## Ir-Cu-Al compound IrCuAl [F-43m]
GGA-PBE results
V/N: 15.4 Å^3/atom

## AuBiS2 [P3m1]
PBE+D3(BJ) results
ρ: 7.433 g/cm^3
average nearest-neighbor distance: 2.587 Å
lattice parameter a: 4.189 Å
c-axis lattice parameter: 6.910 Å
average distance from the Bi site to its 4 nearest neighbors: 2.754 Å

## osmium cobalt nickel silicide (OsCoNiSi6) [Imm2]
revPBE results
density of states within about 0.2 eV of the Fermi energy: 0.345 states/eV per atom

## Ag-Cu-Co-Sn compound AgCu3Co2Sn2 [Amm2]
GGA-PBE results
ρ: 9.238 g/cm^3
average nearest-neighbor distance: 2.630 Å
lattice parameter a: 4.362 Å
lattice parameter b: 5.722 Å
c-axis lattice parameter: 9.417 Å
average distance from the Co site to its 12 nearest neighbors: 2.736 Å